Q: What does TASK give for interstitial oxygen near the 4H-SiC(11-20)/SiO2 interface (distance to interface 1 = 0.0 Å, in a-SiO2, CN(Si) = 3 at q = +2, CN(Si) = 2 at q = -2) (remark: one site in one model; includes a wider rearrangement of the stack; the defect moves or rebonds away from this site; its depth differs with its charge; the same calculation in HSE06 missed its lab check)?
A: The Hubbard U of the defect level, U_eff, with q = +1 as the middle charge state is 0.10 eV and the Hubbard U of the defect level, U_eff, with q = 0 as the middle charge state is 1.57 eV.